Computed values

## HfNbZnIn in P4mm
HSE06 results
N(E) within ~0.2 eV of EF: 0.379 states/eV per atom
average electron speed at the Fermi level: 5.348 10⁵ m/s
polycrystalline shear modulus in the Voigt-Reuss-Hill approximation: 62.11 GPa
isotropic Young's modulus in the Voigt–Reuss–Hill (VRH) scheme: 159.8 GPa
C11: 220.6 GPa
C12: 86.03 GPa